{"formula": "amorphous InGaZnO4", "case": "O atom (bonded to 1 In, 1 Ga and 1 Zn; 2.57 Å from the defect) at an O vacancy holding two H (charge +2; as one H on metal and a hydroxyl; the missing O was bonded to 2 Ga and 1 Zn; nearest metals Ga at 1.8 Å, Ga at 1.9 Å, Zn at 2.5 Å, Zn at 3.9 Å and Ga at 3.9 Å)", "xc": "LAK on r²SCAN geometries", "remark": "such values missed their lab check; a learned potential made the glass", "quadrupole coupling C_Q of ¹⁷O [MHz]": 4.63}